First-principles data

r2SCAN+U gives CsCuRhF6 (space group Imma) a mean net atomic charge of Cs from Bader analysis of 0.95 e, a mean net atomic charge of Cu from Bader analysis of 1.48 e, a mean net atomic charge of Rh from Bader analysis of 1.68 e and a mean net atomic charge of F from Bader analysis of -0.69 e.

r2SCAN+rVV10 gives C11H20AuClN4O (space group P-1) a mean net atomic charge of N from Bader analysis of -1.34 e, a mean net atomic charge of H from Bader analysis of 0.10 e, a mean net atomic charge of Au from Bader analysis of 0.17 e, a mean net atomic charge of C from Bader analysis of 0.46 e, a mean net atomic charge of O from Bader analysis of -1.19 e and a mean net atomic charge of Cl from Bader analysis of -0.78 e.